θ-aluminum oxide (C2/m), (V_O–Mg_Al) defect complex, ground-state configuration in each charge state / HSE06 (remark: not checked against measurements) / lowest eigenvalue of the elastic dipole tensor in charge state +1, with the Fermi level at the VBM (positive for lattice expansion): 3.6 eV / elastic dipole tensor, middle principal component, q = +1, E_F at VBM, positive if the defect expands the lattice: 4.7 eV / largest principal value of the elastic dipole tensor in charge state +1 with the Fermi level at the VBM (positive for lattice expansion): 13.5 eV
amorphous SiBCN network in which 8% of the atoms are hydrogen (simulation cell Si28B24N54C8H10), one NO molecule / rev-vdW-DF2 on r²SCAN+rVV10 geometries (remark: not checked against measurements; the glass is a bond-switching model; the search can miss sites where the gas takes an electron or reacts; for the intact gas, which may also react with the glass; may be too low, as a cell with no path isn't counted; in some cells what the saddle joins is unconfirmed, or the barrier is only a lower bound for its path, or the top is approximate, as no saddle converged) / median permeation barrier over 4 cells (highest point on the lowest-barrier path through the glass, relative to the free gas): 0.79 eV
bixbyite indium(III) oxide, Fe_In center, S6-symmetric In site, charge +1, 4 unpaired electrons / HSE06 / Fe self-force constant along the softest principal axis: 10.2 eV/Å² / Fe self-force constant in the principal direction of intermediate stiffness: 19.1 eV/Å² / maximum principal value of the onsite force-constant tensor Φ_ii of the iron atom: 21.4 eV/Å²
molybdenum (Mo) (Im-3m), randomly distributed Ti_Mo substitutional defects, 6.0 defects per 100 lattice sites, static lattice, directionally averaged / r²SCAN + Kubo-Greenwood on PBEsol geometries / residual resistivity ρ_0: 5.3 μΩ·cm / concentration-normalised residual resistivity of the defects: 0.88 μΩ cm per % of sites
first transition state in the aqueous cleavage of the Si-Si bond of Si(OH)3-Si(GeH3)3 (a cluster model of SiGe) by HF2⁻, 3 further explicit waters, etchant at 1 mol/L, associative path; at this point: Si-F forms / B3LYP-D4/C-PCM / Si–Si(leaving group) distance: 2.331 Å / magnitude of the imaginary wavenumber: 155 cm⁻¹ / silicon–fluorine separation along the forming bond: 2.300 Å / bond angle between the attacking and departing groups: 78 °
Ni(tmeda)Cl2 adsorbed on Ni/Si-terminated NiSi(111) precovered with 7.8 Ni per nm², 1.54 nm² cell, tmeda: tetramethylethylenediamine / r²SCAN+rVV10//rev-vdW-DF2 (remark: the same calculation in rev-vdW-DF2 missed its lab check on clean surfaces; an adsorbed state may be short-lived; it may split as it lands; may be bound too weakly, as this method favours another spin) / adsorption energy (negative values indicate binding): -2.61 eV
pristine MgO(100), ordered monolayer of the thiol C10H5F17S (R-SH → RS* + H*, R = 1H,1H,2H,2H-perfluorodecyl, H* on a surface anion), 2-molecule cell, 3.25 molecules/nm² / r²SCAN+rVV10 on rev-vdW-DF2 geometries (remark: this kind of calculation missed its lab check; such changes were mostly too negative; protons moved, so the layer isn't quite the equation's product) / ΔΦ (vacuum level shift, no band bending): 1.78 eV
rhombohedral BTO, Ir_Ti center / r²SCAN with HSE06 band edges (remark: the carriers may be the host's own; a charge may not be stable) / highest stable defect charge state: 5 e
gaseous CClBr2, name: dibromochloromethyl radical / G0W0@ωB97X-D3(BJ)//ωB97X-D3(BJ) (remark: not checked against measurements) / E_B of occupied level 13 (numbered from the HOMO, degenerate levels grouped): 19.8 eV / E_B of occupied level 14 (numbered from the HOMO, degenerate levels grouped): 25.1 eV / E_B of occupied level 15 (numbered from the HOMO, degenerate levels grouped): 25.6 eV / E_B of occupied level 16 (numbered from the HOMO, degenerate levels grouped): 28.2 eV
In2O3 (Ia-3) at a substitutional Se doping level of 1.9×10²¹/cm³ (6.25% of In positions), r2SCAN cell dimensions of the dopant-free crystal, periodic neutral dopants on 6-coordinate sites with O ligands, local point group 1, spin-orbit effects excluded / LAK on r²SCAN geometries (remark: not checked against measurements) / calculated band gap of the pristine host: 1.915 eV
the product complex of the gas-phase protolysis Mo((CH3)3CN)2(N(CH3)2)2 + HCOOH → Mo((CH3)3CN)2(N(CH3)2)(HCOO) + HN(CH3)2, singlet / r²SCAN-D4//ωB97X-D3(BJ) (remark: not checked against measurements) / enthalpy minus the summed enthalpies of the isolated reactants, all at 298 K: -100.6 kJ/mol
carbon (C) (Fd-3m), (H_i–S_C) defect complex, defect charge 0, Cs point symmetry / HSE06 at r²SCAN's lattice / H–S bond length at the defect: 1.278 Å
amorphous oxide with a metal composition of In:Ga:Zn = 2:3:1, H atom (neighbours Ga at 1.67 Å (which has 4 O); nearest O at 2.43 and 2.56 Å) at an O vacancy holding one H (charge 0; as H on metal; the missing O was bonded to 1 In, 2 Ga and 1 Zn; nearest metals Ga at 1.9 Å, Zn at 2.1 Å, Ga at 2.5 Å, In at 2.7 Å and Ga at 3.3 Å) / LAK on r²SCAN geometries (remark: not checked against measurements; a learned potential made the glass; it may ionize in a larger cell; this form is never the stable one in HSE06) / isotropic ¹H HFCC: 25.5 MHz / smallest-magnitude principal value of the ¹H hyperfine tensor: 22.6 MHz / ¹H A-tensor principal value (middle by absolute value): 23.2 MHz / ¹H hyperfine coupling tensor principal component (largest in magnitude): 30.6 MHz
Hf/Hf(0001), single adatom at an A-type step / transition-state theory on RPBE with PBEsol's prefactor (remark: the same calculation in r2SCAN+rVV10 missed its lab check on barriers; the slab's magnetism may be an artefact; only a scale, as the barrier is under 3 kT) / Γ_hop per path on the terrace at 25 °C: 6.8e+11 s⁻¹ / Γ_hop per path on the terrace at 100 °C: 7.4e+11 s⁻¹ / Γ_hop per path on the terrace at 250 °C: 8.1e+11 s⁻¹ / Γ_hop per path on the terrace at 400 °C: 8.5e+11 s⁻¹
pristine Ta(110), ordered monolayer of the sulfonic acid C12H26O3S (R-SO3H → RSO3* + ½ H2, R = dodecyl), 2-molecule cell, 5.21 molecules/nm² / rev-vdW-DF2 (remark: this kind of calculation missed its lab check) / molecular layer thickness, taken as the vertical distance from the uncoated surface's top atom to the layer's top atom, H not counted: 17.0 Å
A-type lanthana, (V_O–Ge_La) defect complex, charge 0, spin 1/2, on the O site with 4 La at a mean 2.39 Å, about Cs symmetry, nucleus: La with 6 O at 2.32 to 2.84 Å, 3.91 Å from the atom with the most spin / r²SCAN on HSE06 geometries (remark: this charge is never the stable one; the isotropic part lacks core polarization) / ¹³⁹La isotropic hyperfine coupling constant: 149 MHz / anisotropic HF constant b of ¹³⁹La (defined by A∥ = a + 2b): 8.34 MHz
hafnia (HfO2) (Pca21), (H_i–V_O) defect complex, charge -3, at a 3-fold site of O, C1 symmetry, local vibrational mode: the highest of 3 / PBEsol at r²SCAN's lattice (remark: the structure may be metastable in r2SCAN) / harm. freq.: 1810 cm⁻¹
NH3-assisted hydrolysis of the Si–N bond in the silicon nitride cluster model SiH(OH)2-NHSiH3 in aqueous solution, microsolvated by 3 extra waters, 1 mol/L etchant, associative route / LC-ωPBE-D3(BJ)/SMD//B3LYP-D4 (remark: this method missed its lab check; the change with temperature is unreliable; ωB97M-V's Si-N barriers are far below those from measured etch rates) / log10 of the Eyring rate constant per bond (s⁻¹) at 80 °C and 1 M etchant: 3.2
a-SiOₓ (x = 1.5, Si44O66 model), one NH3 molecule, in the limiting constriction of one cell, whose centre lies 2.77 Å from the nearest atom of the undistorted network, shortest contact 2.32 Å for H···O / PBE0-D3(BJ) on r²SCAN+rVV10 geometries (remark: not checked against measurements; the glass is a bond-switching model; for the intact gas, which may also react with the glass; the gas only turns or shifts at the saddle; one of the path's saddles is unconfirmed, so the barrier may be too low) / energy barrier for permeation from the gas phase to the highest saddle point on the most favourable path through the glass: 0.05 eV / diffusion barrier (highest point on the lowest-barrier path through the glass, relative to the lowest-energy site): 0.77 eV
amorphous oxide with a metal composition of In:Ga:Zn = 1:3:2, Ga atom (bonded to 3 O and 1 H; to 4 O without the defect; 1.45 Å from the defect) at an O vacancy holding one H (charge -1; as H on metal; the missing O was bonded to 2 Ga and 1 Zn; nearest metals Ga at 1.5 Å, Ga at 1.6 Å, Zn at 2.0 Å, Ga at 3.5 Å and Zn at 3.5 Å) / LAK on r²SCAN geometries (remark: such values missed their lab check; a learned potential made the glass; metals trap two of the electrons, and in HSE06 such forms are almost never as stable as charge +1) / ⁷¹Ga quadrupolar coupling constant C_Q: -17.1 MHz
aqueous [Ru(C10H12N2O8)(H2O)]⁻/[Ru(C10H12N2O8)(H2O)]²⁻ couple, ligand, in any protonation state: ethylenediaminetetraacetate / r²SCAN-D4/SMD//B3LYP-D4 with no outer waters and a literature proton hydration energy (remark: the same calculation in ωB97M-V/SMD missed its lab check; the method's mean absolute error on like measurements is 0.26 V) / standard reduction potential on the SHE scale: -0.68 V
amorphous oxide with a metal composition of In:Ga:Zn = 3:2:1, O atom (bonded to 2 In, 1 Ga and 1 Zn at 1.91 to 2.32 Å), pristine, quenched model 6 / LAK on r²SCAN geometries (remark: such values missed their lab check; a learned potential made the glass; the sign means little, as η is near 1) / ¹⁷O quadrupole coupling constant (C_Q): -2.40 MHz
cubic Y2O3 (Ia-3), Ca on Y's site next to F on O's site, charge +1, spin 1/2, on the Y site with 6 O at a mean 2.28 Å, about C1 symmetry, nucleus: Ca with 5 O at 2.28 to 2.48 Å and 1 F at 2.43 Å, part of the defect, 2.48 Å from the atom with the most spin / DD-PBE0 on HSE06 geometries (remark: the isotropic part lacks core polarization) / isotropic ⁴³Ca hyperfine coupling a: 0.99 MHz / anisotropic ⁴³Ca hyperfine constant b (A∥ = a + 2b): -0.52 MHz
aqueous [Ge(C4H3O5)(OH)3]²⁻, trigonal bipyramidal, singlet, ligand bound by 1 alcohol O and 1 carboxyl O; ligand, in any protonation state: L-malate / ωB97M-V/SMD//B3LYP-D4 with 12 explicit outer waters / total intrinsic atomic orbital (IAO) charge on the outer waters: -0.52 e
α-quartz SiO2(0001) with 9.7 geminal silanols per nm², after 6.3 exchanges per nm² of OH for Cl, one impact of a neutral 50 eV Ar atom, incident along the normal, on a line that passes 1.52 Å from Cl 0.7 Å above the top and 1.33 Å from O 2.2 Å below the top, slab at 0 K, depths below the host's highest atom, negative above it / r²SCAN molecular dynamics (remark: one trajectory, not a mean) / projectile depth at 27 fs: -0.27 Å / projectile depth at 31.9 fs: 0.33 Å / projectile depth at 41.8 fs: 1.49 Å / projectile depth at 49.9 fs: 2.32 Å / projectile depth at 104.9 fs: 5.22 Å / projectile depth at 278.9 fs: 5.44 Å
HfZrO4 (Pc), Ga on Hf's site next to a vacancy of O, on the O site with 2 Hf + 1 Zr neighbours at a mean 2.11 Å, net spin 0 μB at charge +1 and 1 μB at charge 0, in a metastable form at charge +1 / HSE06 (remark: one charge is never the lowest (negative U); such barriers missed their lab check, and real ones can be far lower) / Marcus barrier for conduction-band electron capture by the +1 charge state: 0.01 eV
bilayer of GaSe-type GaInSe2 (Se-In-Ga-Se from the bottom) on ZrSe2 sliding from AbC AbbA to AbC BccB stacking, registry given bottom first, anions in caps, strained to a shared lattice constant a / LDA (remark: not checked against measurements) / peak interlayer shear stress (out of AbC AbbA stacking): 449 MPa
clean anatase TiO2(101), Xe atom (bonded to 2 F) of intact adsorbed XeF2, surface coverage 0.86 nm⁻² / r²SCAN ΔSCF on r²SCAN+rVV10 geometries (remark: not checked against measurements; at best metastable, as a reacted form is lower) / initial-state Xe 3d5/2 chemical shift referenced to Xe bonded to 2 F atoms in the free XeF2 molecule: 0.70 eV
WF6 adsorbed on Pt(111), with a quarter layer of O in fcc hollows (2×2), coverage 0.94 per nm², intact / r²SCAN+rVV10 (remark: not checked against measurements) / E_ads (negative for stable adsorption): -0.46 eV
TiSi (Pnma), Ru on Si's site / optB86b-vdW on r²SCAN geometries (remark: not checked against measurements) / solution energy of Ru relative to bulk Ru and bulk Si: 1.60 eV
Si-H bond cleavage in SiH(SiH3)(OH)-H (Si cluster model) by aqueous F⁻, microsolvated by 3 extra waters, 1 mol/L etchant, associative route / ωB97M-V/C-PCM//B3LYP-D4 (remark: this method missed its lab check; the change with temperature is unreliable) / log10 of the Eyring rate constant per bond (s⁻¹) at 80 °C and 1 M etchant: 0.0
protolytic elimination of HF from HfH2F2 + H2 to form HfH3F in the gas phase / ωB97M-V//ωB97X-D3(BJ) (remark: this method missed its lab check on transition metals' reaction enthalpies) / H(products) − H(reactants) at 298 K: 230.4 kJ/mol / ΔG of reaction at 100 °C and 1 bar: 224.2 kJ/mol / ΔG of reaction at 200 °C and 1 bar: 222.7 kJ/mol / ΔG of reaction at 300 °C and 1 bar: 221.3 kJ/mol / ΔG of reaction at 400 °C and 1 bar: 220.0 kJ/mol